Computed values

[ωB97M(2) with measured sublimation enthalpies] reaction Ir(EtCp)(cod)(g) + 9/2 CH3CH2OH(g) → Ir(s) + 9/2 CH3CHO(g) + 15/2 C2H4(g), cod: 1,5-cyclooctadiene (remark: the same calculation in ωB97M-V missed its lab check): reaction enthalpy at 298 K = 6.78 eV
[HSE06 ΔSCF on r2SCAN+rVV10 geometries] β-Si3N4(0001) surface with 6.0 NH2 and 6.0 NH groups per nm², N atom (in C6H23HfN6Ti; bonded to 2 C and Ti; one of 3 alike) of the adsorbed product of the step Hf-N-H* + Ti(NMe2)4 → Hf-N-Ti(NMe2)3* + HNMe2 (earlier: HfCl4 binds at N-H and loses Cl as HCl, then NH3 replaces the grafted group's Cl with NH2, releasing HCl (three times)), adsorbed at an areal density of 0.67/nm² (remark: not checked against measurements; the product may have lower forms): N 1s photoemission binding-energy shift ΔEb from the N site bonded to 2 C and Ti in an isolated TDMAT molecule = -1.89 eV
[LDA] tetragonal polymorph (P42/nmc) of ZrO2 alloyed with silicon on 12.5% of the metal sites with the solute atoms clustered next to one another, no applied stress or strain, modeled with a Zr28Si4O64 cell (remark: not checked against measurements; the tetragonal cell is distorted, and is tetragonal only on average): shortest pseudocubic lattice parameter = 4.998 Å, length of the middle pseudocubic axis = 5.015 Å, longest pseudocubic lattice parameter = 5.096 Å
[optB88-vdW//rev-vdW-DF2] transfer of N(CH3)2 from adsorbed Al(N(CH3)2)(Me-amd) onto the Al/Ir-terminated IrAl(110) surface to leave adsorbed Al(Me-amd), Me-amd: N,N'-dimethylacetamidinate (remark: this method puts whole depositions too far uphill): surface reaction energy ΔE, each adsorbate in its own cell = 0.51 eV
[r2SCAN with semicore states] a-InGaZnO (In:Ga:Zn = 5:1:6), O atom (bonded to 2 Ga and 2 Zn at 1.83 to 2.49 Å), quenched structure 3, no defects (remark: such values missed their lab check; a learned potential made the glass): ¹⁷O quadrupolar coupling constant C_Q = 4.70 MHz
[ωB97M-V/C-PCM//B3LYP-D4 with no outer waters and a literature proton hydration energy] dissociation of H2SO3 into H⁺ and HSO3⁻ in aqueous solution, ligand, in any protonation state: sulfite (remark: the same calculation in ωB97M-V/SMD missed its lab check): acidity constant pK_a at 25 °C = -0.9
[scalar-relativistic r2SCAN] neutral B atom interacting with a neutral Ca atom in vacuum, lowest-energy state found, with respect to the isolated atoms (remark: not checked against measurements): pair interaction energy at an interatomic distance of 0.35 Å = 703.2 eV, pair interaction energy at an interatomic distance of 0.4 Å = 505.6 eV, pair interaction energy at an interatomic distance of 0.45 Å = 376.9 eV, pair interaction energy at an interatomic distance of 0.5 Å = 290.0 eV, pair interaction energy at an interatomic distance of 0.6 Å = 180.8 eV, pair interaction energy at an interatomic distance of 0.7 Å = 112.1 eV
[PBE0-D3(BJ)] gas-phase reaction GaHCl2 → GaHCl + Cl (remark: not checked against measurements): bond dissociation enthalpy at 298 K = 417.0 kJ/mol, reaction entropy at a temperature of 298 K and a pressure of 1 bar = 136 J/(mol K)
[ωB97X-D3(BJ)] gaseous Si(iBu)Cl2⁺, singlet, cation of: dichloro(isobutyl)silicon: q_Hirshfeld(Si) = 0.57 e, Hirshfeld charge on the isobutyl ligand = 0.30 e, Hirshfeld atomic charge of each Cl = 0.06 e
[r2SCAN] amorphous In-Zn oxide (In:Zn = 1:1), O atom (bonded to 3 In and 1 Zn; to 2 In and 1 Zn without the defect; 2.98 Å from the defect) at interstitial H (charge +1; as a hydroxyl; nearest metals In at 2.6 Å, In at 2.6 Å, In at 2.7 Å, In at 2.8 Å and In at 2.8 Å) (remark: such values missed their lab check; a learned potential made the glass; includes a lasting rearrangement of the glass): ¹⁷O quadrupolar coupling constant C_Q = 1.84 MHz, asymmetry parameter η of the electric field gradient tensor = 0.71
[PBEsol] polar orthorhombic (Pca21) Hf0.25Zr0.75O2 with Ce on 6.25% of the cation sites, zero stress, single Zr23Hf7Ce2O64 SQS cell, homogeneous polarization switching with polar and spacer layers interchanged (remark: the same calculation in r2SCAN+rVV10 missed its lab check; another path to the same state is lower; real films switch at far lower fields): theoretical intrinsic coercivity from the steepest slope of the polarization-reversal path, forward = 15.5 MV/cm, backward intrinsic coercive field (maximum-slope estimate from the switching path) = 15.5 MV/cm
[PBE0-D3(BJ)//ωB97X-D3(BJ)] gaseous VH, name: vanadium monohydride (remark: not checked against measurements): vertical ionization energy = 7.13 eV, AIE = 7.13 eV, EA_vert = 0.42 eV, adiabatic electron affinity (AEA) = 0.45 eV, vertical detachment energy of the anion = 0.47 eV
[r2SCAN on r2SCAN+rVV10 geometries] bare TiN(100) surface, In atom (bonded to 3 C, and to N of the surface) of intact adsorbed InMe3, adsorbed at an areal density of 0.86/nm² (remark: the hole is probably overscreened in this small cell): Bader charge on In in the core-hole state, including the charge of the hole = 1.52 e, gain in QTAIM electron population of the adsorbate due to the core hole (exaggerates the charge transfer) = 0.46
[transition-state theory on r2SCAN+rVV10] a-HfO2 (6.7 OH/nm²), bis(ethylcyclopentadienyl)ruthenium adsorbed on a full inhibitor layer of acetylacetone (enol) (bound by Hacac + OH* → C5H7O2* + H2O; 3.3 per nm²), simulation cell cross-section 1.19 nm² (remark: not checked against measurements; crowded by its periodic images; one patch of a glass that a learned potential made; with estimated vibrations): Arrhenius activation energy of molecular desorption at 250 °C = 0.71 eV, log10(A_des / s⁻¹) for molecular desorption at 250 °C = 18.2, log10 k_des (k_des in s⁻¹) for desorption of the intact molecule at 150 °C = 9.8, log10 k_des (k_des in s⁻¹) for desorption of the intact molecule at 250 °C = 11.4, log10 k_des (k_des in s⁻¹) for desorption of the intact molecule at 350 °C = 12.5
[HSE06] diamond cubic elemental silicon, nearest-neighbor V_Si–V_Si pair, charge -1, spin 1/2, about Cs symmetry, nucleus: Si with 3 Si at 2.34 to 2.35 Å, 5.89 Å from the atom with the most spin (remark: the ground state is unsure; may not be the lowest state of this charge; may be spin-contaminated; not the lowest state that a search found; the isotropic part lacks core polarization): ²⁹Si a_iso = 319 MHz, axial spin-dipolar term b of the ²⁹Si A-tensor (A∥ = a_iso + 2b) = 49.0 MHz
[B2GP-PLYP-D3(BJ)//ωB97X-D3(BJ)] gaseous GaCl2(OH2), name: aquadichlorogallium (remark: not checked against measurements): vertical ionization energy = 8.53 eV, AIE = 6.93 eV, EA_vert = 1.74 eV, adiabatic electron affinity (anion is a weakly bound complex of fragments) = 2.94 eV, negative-ion vertical detachment energy (ion made up of loosely held fragments) = 4.11 eV
[PBEsol ΔSCF on r2SCAN geometries] monoclinic HfO2(010) between TiN(001) electrodes with 3.7 more O per nm², O atom (bonded to 1 Nb at 1.80 Å and 1 Ti at 1.97 Å with an angle of 122°; bonded to the added Nb; 1.9 Å into the monoclinic HfO2(010) from the electrode's outer plane) at Nb on Hf's site (2.9 Å into the monoclinic HfO2(010) from the electrode's outer plane) in a stack (remark: atoms' shifts narrowly missed their lab check; one small model of the interface; the oxide's binding energies are probably too high): O 1s core-level binding energy referenced to EF and calibrated against one experimental peak = 530.47 eV
[r2SCAN] indium gallium zinc oxide (InGaZnO4) (P2/m, No. 10), point defect Al_Zn, Ga and Zn ordered in rows, charge +1, Cs symmetry, atom: the defect's Al, with 5 O as neighbours: largest eigenvalue of the on-site force-constant matrix (all other atoms held fixed) = 26.7 eV/Å², second-largest eigenvalue of the single-atom Hessian (all other atoms frozen) = 25.4 eV/Å², lowest eigenvalue of the single-atom Hessian (all other atoms frozen) = 13.2 eV/Å²
[r2SCAN+rVV10] SiMe3(NMe2) adsorbed on fluorinated bixbyite In2O3(111), with 3.4 bridging F per nm², coverage 0.56 per nm², reacted: split into SiC4H12N (on O) and CH3 (on O), 1 Si-C bond opened (remark: not checked against measurements; electrons probably enter the slab's conduction band, so it's sensitive to the cell and method; other products may be lower): reactive adsorption energy relative to the gas-phase molecule (negative = exothermic) = -0.61 eV
[r2SCAN] alpha-quartz silicon(IV) oxide, nearest-neighbor Ge_Si–C_Si pair, charge 0, C1 symmetry, atom: the defect's C, with 4 O as neighbours: largest wavenumber from the one-atom partial Hessian (rest of the lattice frozen) = 980 cm^-1, Einstein wavenumber along the intermediate principal axis (all other atoms fixed) = 927 cm^-1, Einstein wavenumber along the softest principal axis (all other atoms fixed) = 909 cm^-1
[harmonic transition-state theory on optB88-vdW//rev-vdW-DF2] the reaction BH2I* → BH2* + I* on Mo(111) (remark: the same calculation in rev-vdW-DF2 missed its lab check on barriers; no saddle was found on the path; a reactant or product has no intact minimum): log10(k_rev/s⁻¹) at 300 °C, per site at unit coverages = -17.8
[ωB97M-V/SMD//B3LYP-D4] H2SO4-assisted Si(OH)3-NH2 + H2O reaction (aqueous Si–N cleavage, silicon nitride cluster model), associative reaction path, 1 M etchant as a preformed complex, 3 added explicit waters (remark: this method missed its lab check; ωB97M-V's Si-N barriers are far below those from measured etch rates): Δ‡G at 25 °C (greatest increase from the reactants or any preceding local minimum, counting those off the path) = 31.1 kJ/mol, log10 of the Eyring rate constant per bond (s⁻¹) at 25 °C and 1 M preassociated etchant = 7.3
[rev-vdW-DF2//r2SCAN+rVV10] free sheet of graphene, etch step ClF3(g) → ClF2 (near the surface, with no covalent bond to it) + F (on 1 C), where the ClF2 is held as an anion (ClF3 breaking its Cl-F bond), 1.30 nm² cell (remark: not checked against measurements): ΔE‡ relative to the initial state = 0.24 eV, transition-state energy relative to the separated reactants = -0.29 eV, Ea,rev = 0.42 eV
[r2SCAN with HSE06 band edges] zinc-blende boron monophosphide (F-43m, No. 216), point defect Si_i (remark: a lower state may be missing; an unsure finite-size correction): zero-phonon line for electron capture in charge state +2 = 1.09 eV
[PBEsol on r2SCAN+rVV10 geometries] Zr in place of Al at the 180° domain wall on (11-20) in wurtzite AlN, the armchair inversion boundary, charge +1, one defect per 107 Å² of wall, wall moving held flat (remark: not checked against measurements): DW migration barrier, defect-free, same wall area = 1.873 eV
[transition-state theory on HSE06-D3(BJ)//r2SCAN+rVV10] AlN(0001) with 3/4 ML NH2 and 1/4 ML NH3 on the top-layer Al atoms, reaction N-H* + Ru(cymene)(chd) → N-Ru(cymene)(chd·H)* (Ru(cymene)(chd) = (1,3-cyclohexadiene)(p-cymene)ruthenium), surface cell area 1.00 nm², p = 10 Pa (remark: r2SCAN+rVV10 missed its lab check on sticking probabilities; a higher saddle may lie on the way; a lower path may exist; crowded by its periodic images; includes a surface proton's move; the polar slab has an unscreened field): log10 of the back-reaction rate constant in s⁻¹ at 250 °C = 6.0
[RPBE//rev-vdW-DF2] reaction 3 Mo(CO)6(g) + 2 Si2Cl6(g) → Mo3Si(s) + 3 SiCl4(g) + 18 CO(g) (remark: this method missed its lab check, putting depositions too far uphill): electronic energy change of the reaction, ΔE = 12.17 eV, free energy change of the reaction at 200 °C, 1 bar of each gas = 0.38 eV, free energy change of the reaction at 300 °C, 1 bar of each gas = -1.85 eV, free energy change of the reaction at 400 °C, 1 bar of each gas = -4.05 eV
[ωB97M(2)//PBE0-D3(BJ)] gas-phase reaction GeH3(iBu) → GeH4 + Me2C=CH2 (remark: not checked against measurements): single-step barrier height in enthalpy at 298 K = 376.1 kJ/mol
[r2SCAN ΔSCF] wurtzite zinc monoxide, nearest-neighbor S_O–Li_Zn pair, charge -1, atom: Li with 3 O at 1.93 to 1.94 Å and 1 S at 2.27 Å, part of the defect (remark: such values missed their lab check, which had only other elements): Li 1s XPS chemical shift vs. Li on the Zn site (q = -1) = -0.08 eV, initial-state contribution to the Li 1s core-level shift relative to substitutional Li on the Zn site in charge state -1 = 0.18 eV, final-state screening term in ΔEB(Li 1s) relative to Li_Zn(q = -1) = -0.26 eV
[DD-RSH-CAM] 3C-carborundum (F-43m, No. 216), point defect Cr_i: Cr–C nearest-neighbour bond length for charge +3 = 1.91 Å, Cr–C nearest-neighbour bond length for charge +2 = 1.93 Å, Cr–C nearest-neighbour bond length for charge +1 = 1.98 Å
[r2SCAN + a Boltzmann size-effect model] FeB-type hafnium monosilicide (Pnma, No. 62), J ⟂ [001] within the (010) surface plane, single crystal, Fuchs-Sondheimer-type diffuse surfaces with p = 0 (remark: not checked against measurements; its bulk resistivity comes from a calculation that missed its lab check): resistivity at 295 K for a film thickness of 5 nm = 52.0 micro-ohm cm, resistivity at 295 K for a film thickness of 10 nm = 36.2 micro-ohm cm, resistivity at 295 K for a film thickness of 20 nm = 27.3 micro-ohm cm
[scalar-relativistic r2SCAN] neutral Cl atom interacting with a neutral Ag atom in vacuum, lowest-lying state found, unrestricted orbitals: number of spin-up minus spin-down electrons with the atoms 1.2 Å apart = 0.00, number of spin-up minus spin-down electrons with the atoms 1.3 Å apart = 0.00, number of spin-up minus spin-down electrons with the atoms 1.4 Å apart = 0.00, number of spin-up minus spin-down electrons with the atoms 1.5 Å apart = 0.00, number of spin-up minus spin-down electrons with the atoms 1.6 Å apart = 0.00, number of spin-up minus spin-down electrons with the atoms 1.8 Å apart = 0.00